Computed values

Hf$_{0.5}$Zr$_{0.5}$O$_2$ + 6.25 at.% Pb (cation basis), orthorhombic Pbca, antipolar, with 3.12% of O sites empty to balance the dopant charge, stress-free, one quasi-random Hf15Zr15Pb2O62 cell
functional: PBEsol
remark: not checked against measurements
shortest edge of the pseudocubic cell: 4.994 Å
middle edge of the pseudocubic cell: 5.101 Å
longest edge of the pseudocubic cell: 5.261 Å

the gas-phase dissociation Pd(CO)3 → Pd(CO)2 + CO
functional: ωB97M-V//ωB97X-D3(BJ)
remark: not checked against measurements
bond dissociation energy at 0 K: 0.64 eV

a-SiO$_2$ with a surface OH coverage of 4.1 per nm², reaction [C5H13O2Si]* + Ru(PhEt)(Et-chd) → [C5H13O2Si]Ru(PhEt)* + Et-chd (Ru(PhEt)(Et-chd) = (1-ethyl-1,4-cyclohexadiene)(ethylbenzene)ruthenium) at a full inhibitor layer of trimethoxy(propyl)silane (bound by Si(nPr)(OMe)3 + H* → SiC5H13O2* + CH4O; 2.8 per nm²), 1.45 nm² cell
functional: optB88-vdW//r2SCAN+rVV10
remark: not checked against measurements; from a constrained structure, not a true saddle; one patch of a glass that a learned potential made; the constraint may raise the top; the slab has a lower form; the true top may be higher
transition-state energy (relative to the separated reactants): 1.94 eV

clean ruthenium (0001) surface, HfCl4 adsorbed on a full inhibitor layer of 2,2,6,6-tetramethyl-3,5-heptanedione (enol) (bound by Hthd → C11H19O2* + ½ H2; 1.9 per nm²), 1.57 nm² cell
functional: transition-state theory on r2SCAN+rVV10
remark: not checked against measurements; with estimated vibrations
Arrhenius activation energy of molecular desorption (250 °C): 0.40 eV
log10 of the prefactor of molecular desorption in s⁻¹ (250 °C): 16.5
log10 of the rate constant of molecular desorption in s⁻¹ (150 °C): 11.6
log10 of the rate constant of molecular desorption in s⁻¹ (250 °C): 12.6

aqueous conversion of [CeO(H2O)6]²⁺ (pentagonal bipyramidal, singlet) to [CeO(H2O)7]²⁺ (dodecahedral, singlet), balanced by liquid water
functional: LC-ωPBE-D3(BJ)/SMD//B3LYP-D4 with no outer waters
remark: not checked against measurements
standard Gibbs energy change at 25 °C: 7.8 kJ/mol

a-InGaZnO$_4$ at a low density of 5.24 g/cm³, O atom (neighbours Ga at 1.86 Å (which has 3 O), Zn at 1.87 Å (4 O), In at 2.06 Å (6 O); 2.84 Å from the defect) at an O vacancy (charge 0; the missing O was bonded to 1 In, 1 Ga and 1 Zn; nearest metals Ga at 1.4 Å, Zn at 1.8 Å, In at 2.2 Å, Zn at 3.0 Å and In at 3.5 Å), 1 eV broadening, energy scale calibrated to ZnO's measured peak
functional: r2SCAN with half a core hole
remark: such values missed their lab check; a learned potential made the glass
onset of the O K-edge absorption (where the cross-section reaches 0.25 Mb): 531.97 eV
centroid of the O K-edge absorption (over 528 to 548 eV): 538.88 eV
peak energy of the O K-edge absorption (1st of 2 peaks): 534.3 eV
peak energy of the O K-edge absorption (2nd of 2 peaks): 539.2 eV

wurtzite GaN with Ca on 16.7% of the cation sites and Si on 16.7% of the cation sites, stress-free, one quasi-random Ga32Ca8Si8N48 cell
functional: r2SCAN+rVV10
remark: not checked against measurements
lattice constant a: 3.233 Å
lattice constant c: 5.205 Å

gas-phase reaction e + ZrCl$_4$(NH$_3$) → ZrCl$_3$(NH$_3$) + Cl⁺ + 2e
functional: r2SCAN-D4//ωB97X-D3(BJ)
remark: not checked against measurements
thermochemical threshold energy at 0 K: 17.85 eV

monoclinic HfO$_2$ (#14), nitrogen–silicon complex (N$_\text{i}$–Si$_\text{Hf}$), charge 0, spin 1/2, about C1 symmetry, nucleus: O with 1 Si at 1.68 Å and 2 Hf at 2.14 to 2.20 Å, 2.68 Å from the atom with the most spin
functional: r2SCAN on HSE06 geometries
remark: this charge is never the stable one
quadrupole coupling eQVzz/h of ¹⁷O: -3.52 MHz
net spin on the atom (in its Voronoi cell): 0.014 electrons

monoclinic (P21/c) Hf0.5Zr0.5O2 with Al on 12.5% of the cation sites and compensating vacancies on 3.12% of the O sites, clamped to the polar phase's (001) plane at -2% biaxial strain, in its own lowest orientation, one quasi-random Hf14Zr14Al4O62 cell
functional: r2SCAN+rVV10
mean Bader charge of Al: 2.60 e
mean Bader charge of Hf: 2.70 e
mean Bader charge of Zr: 2.67 e
mean Bader charge of O: -1.38 e

TaF$_3$ adsorbate on an ε-TaN(10$\bar{1}$1) slab with N termination
functional: detailed balance with unit sticking on optB88-vdW//rev-vdW-DF2
remark: the same calculation in rev-vdW-DF2 missed its lab check on binding energies
log10 of the desorption rate constant in s⁻¹ (200 °C): -33.5
log10 of the desorption rate constant in s⁻¹ (300 °C): -24.6
log10 of the desorption rate constant in s⁻¹ (400 °C): -18.4

wurtzite Ga$_{0.75}$Sc$_{0.25}$N alloyed with Y at 12.5% of the cation sites, stress-free, one quasi-random Ga30Sc12Y6N48 cell, uniform polarization reversal through the layered hexagonal structure
functional: PBEsol
remark: the same calculation in r2SCAN+rVV10 missed its lab check; real films switch at far lower fields
intrinsic coercive field from the path's steepest slope (forward): 16.0 MV/cm
intrinsic coercive field from the path's steepest slope (backward): 16.3 MV/cm

single gas-phase pair of neutral Cs and Re atoms, lowest electronic state found, relative to the separate atoms
functional: scalar-relativistic ωB97M-V
remark: not checked against measurements; lacks spin-orbit coupling, which matters here
interaction energy (1.2 Å apart): 140.0 eV
interaction energy (1.3 Å apart): 92.79 eV
interaction energy (1.4 Å apart): 61.62 eV
interaction energy (1.5 Å apart): 41.13 eV
interaction energy (1.6 Å apart): 27.27 eV
interaction energy (1.8 Å apart): 11.67 eV

the gas-phase reaction SiMe3(dmp) → SiMe3 + dmp, dmp: 3-dimethylaminopropyl
functional: ωB97M-V//PBE0-D3(BJ)
remark: not checked against measurements
bond dissociation enthalpy at 298 K: 379.8 kJ/mol
Gibbs energy of reaction at 298 K and 1 bar: 322 kJ/mol
Gibbs energy of reaction at 500 K and 1 bar: 280 kJ/mol
Gibbs energy of reaction at 700 K and 1 bar: 237 kJ/mol

gaseous MnCp(OH)⁺, cation of: (cyclopentadienyl)(hydroxo)manganese
functional: ωB97M-V//ωB97X-D3(BJ)
ground-state spin multiplicity: 5

isolated slab with 5 metal-atom layers built from bulk P21/c Hf$_{0.5}$Zr$_{0.5}$O$_2$ in the (111) orientation, Hf and Zr in alternate planes, with 1 HF taken up on each face per 49 Å² cell
functional: r2SCAN+rVV10
remark: not checked against measurements
change from the bulk in the spacing between cation layers 1 and 2 (counted from the surface, mean of both faces): 0.2 %
change from the bulk in the spacing between cation layers 2 and 3 (counted from the surface, mean of both faces): 0.3 %

SiO adsorbed on Si-terminated PtSi(011) (axes b < a < c)
functional: detailed balance with unit sticking on RPBE//rev-vdW-DF2
remark: the same calculation in rev-vdW-DF2 missed its lab check on binding energies
log10 of the desorption rate constant in s⁻¹ (200 °C): -4.1
log10 of the desorption rate constant in s⁻¹ (300 °C): -0.5
log10 of the desorption rate constant in s⁻¹ (400 °C): 2.0

clean (110) surface of molybdenum in comparison with amorphous SiO$_2$ bearing 4.1 OH per square nanometer, initial uptake of MoCl5 after the inhibitor 2,2,6,6-tetramethyl-3,5-heptanedione (enol) (100 Pa; a layer with a one-molecule gap in each cell wherever it stays), precursor at 10 Pa
functional: transition-state theory on r2SCAN+rVV10 (no better than guessing on published processes)
remark: this method missed its lab check on sticking probabilities; first steps on ideal surfaces, not a film's selectivity; one patch of a glass that a learned potential made; the slab has a lower form; this approach missed its lab check on selectivity; uptake on Mo(110) may be too high; uptake on SiO2 is rough
log10 of the uptake rate on Mo(110) over that on SiO2 (250 °C): 0.0
log10 of the uptake rate on Mo(110) over that on SiO2 (400 °C): 0.2
log10 of the uptake rate on Mo(110) over that on SiO2 (550 °C): 0.5

gas-phase reaction [Ca(Me-amd)2]2 → 2 Ca(Me-amd)2, Me-amd: N,N'-dimethylacetamidinato
functional: a collision-limit estimate on ωB97M(2)//PBE0-D3(BJ)
remark: not checked against measurements
log10 of an upper bound on the high-pressure rate constant in s⁻¹ (200 °C): -0.7
log10 of an upper bound on the high-pressure rate constant in s⁻¹ (300 °C): 2.8
log10 of an upper bound on the high-pressure rate constant in s⁻¹ (400 °C): 5.3

interstitial hydrogen in amorphous indium gallium zinc oxide (In:Ga:Zn = 1:3:2), 168-atom sample no. 3, Fermi level at the conduction band minimum, against ½H2
functional: HSE06 (relaxed in HSE06)
remark: a learned potential made the glass; the activation energy is too high, to judge by measurements
lowest formation energy plus long-range migration barrier (charge +1): 0.85 eV

gas-phase electron-impact dissociative ionization CrO(OH) + e⁻ → OH⁺ + CrO + 2e⁻
functional: ωB97M-V//ωB97X-D3(BJ)
remark: not checked against measurements
thermochemical threshold energy at 0 K: 17.50 eV

nonpolar orthorhombic Pbcn polymorph of Hf$_{0.5}$Zr$_{0.5}$O$_2$ at cation fractions of 12.5% Ga and 12.5% Ta, stress-free, one quasi-random Hf12Zr12Ga4Ta4O64 cell
functional: PBEsol
remark: not checked against measurements
energy relative to the polar Pca21 phase: 21.2 meV per formula unit

the gas-phase dissociative electron attachment e⁻ + SeMe(NCO) → Se(NCO) + CH3⁻
functional: B2GP-PLYP-D3(BJ)//ωB97X-D3(BJ)
remark: not checked against measurements
thermochemical threshold energy at 0 K: 2.58 eV

pristine TiN(100) against an amorphous SiO$_2$ surface carrying 4.1 OH groups per nm², initial uptake of (1-ethyl-1,4-cyclohexadiene)(ethylbenzene)ruthenium after the inhibitor acetylacetone (enol) (100 Pa; a full layer wherever it stays), precursor at 10 Pa
functional: transition-state theory on optB88-vdW//r2SCAN+rVV10 (no better than guessing on published processes)
remark: r2SCAN+rVV10 missed its lab check on sticking probabilities; first steps on ideal surfaces, not a film's selectivity; one patch of a glass that a learned potential made; the limits are for a further step that takes 1 s or no time; the reference surface relaxed to a lower form; the slab has a lower form; this approach missed its lab check on selectivity; uptake on SiO2 is rough; uptake on TiN(100) may be too low
lower limit of log10 of the uptake rate on TiN(100) over that on SiO2 (250 °C): -47.7
lower limit of log10 of the uptake rate on TiN(100) over that on SiO2 (350 °C): -40.8
upper limit of log10 of the uptake rate on TiN(100) over that on SiO2 (250 °C): -43.1
upper limit of log10 of the uptake rate on TiN(100) over that on SiO2 (350 °C): -35.0

electron-impact fragmentation of WF$_3$Cl$_2$ gas into the cation WF$_2$Cl$_2$⁺ and the atomic anion F⁻
functional: B2GP-PLYP-D3(BJ)//ωB97X-D3(BJ)
remark: not checked against measurements
thermochemical threshold energy at 0 K: 9.60 eV

wurtzite GaN, gallium antisite on the nitrogen site, net spin 1 μB at charge +3 and 2 μB at charge +2, in a metastable form at charge +2
functional: HSE06 + one-dimensional multiphonon theory
remark: one charge is never the lowest (negative U); one vibration describes it poorly; from an extrapolated curve; other routes probably dominate; depends on where the coupling is taken; such values missed their lab check badly, and real capture can be far faster
direct multiphonon capture cross-section at 300 K (electron capture at charge +3): 7.3e-20 cm²
direct multiphonon capture cross-section at 150 K (electron capture at charge +3): 4.7e-20 cm²
direct multiphonon capture cross-section at 450 K (electron capture at charge +3): 1.3e-19 cm²
direct multiphonon capture coefficient at 300 K (electron capture at charge +3): 1.9e-12 cm³/s
activation energy of the capture cross-section near 300 K (electron capture at charge +3): 0.03 eV

reaction Ir(MeCp)(cod)* → Ir(MeCp)* + cod* on Ir(211), cod: 1,5-cyclooctadiene
functional: optB88-vdW//rev-vdW-DF2
remark: the same calculation in rev-vdW-DF2 missed its lab check; DFT didn't follow the whole path; an earlier saddle may be higher
activation barrier from the adsorbed reactant: 0.82 eV
energy of the transition state relative to the gas-phase reactant: -3.43 eV

orthorhombic YSi (#63), native yttrium interstitial
functional: RPBE + transition-state theory with r2SCAN vibrations
remark: the same calculation in r2SCAN missed its lab check on diffusion in compounds
log10 of the defect's own diffusion coefficient in cm²/s at 300 °C (along c): -11.3

the gas-phase dissociation AsCl2(SH) → AsCl2 + SH
functional: B2GP-PLYP-D3(BJ)//ωB97X-D3(BJ)
remark: not checked against measurements
bond dissociation energy at 0 K: 2.45 eV

diamond cubic Si (Fd-3m), Al on Si's site next to S on Si's site, charge 0, spin 1/2, about Cs symmetry, nucleus: Si with 4 Si at 2.35 to 2.36 Å, 5.77 Å from the atom with the most spin, mean of 2 alike
functional: DD-PBE0 on HSE06 geometries
net spin on the atom (in its Voronoi cell): 0.017 electrons

hydrolytic cleavage of the titanium–oxygen bond of the TiO$_2$ model compound Ti(OH)$_3$-OTi(OH)$_3$ by H2O in an aqueous medium, 3 further explicit waters, in pure water, hydrolysis
functional: ωB97M-V/C-PCM//B3LYP-D4
remark: this method missed its lab check; the metal has fewer neighbors than in many solids, so may react far more easily than its film; the metal may hold too few waters; ωB97M-V's barriers on metals are below measured ones; forms with a further bridge, which can be much lower, were left out
Gibbs energy barrier at 25 °C (largest rise from the reactants or any minimum reached first): 40.0 kJ/mol
log10 of the Eyring rate per bond in s⁻¹ (25 °C, in pure water): 5.8

oxygen vacancy in amorphous In–Ga–Zn–O (In:Ga:Zn = 3:1:1), 168-atom sample no. 6, Fermi level at the conduction band minimum, against ½O2
functional: DD-PBE0
remark: a learned potential made the glass; not checked against measurements
formation energy at the most stable site (charge +2): 2.25 eV
formation energy at the most stable site (charge 0): 2.33 eV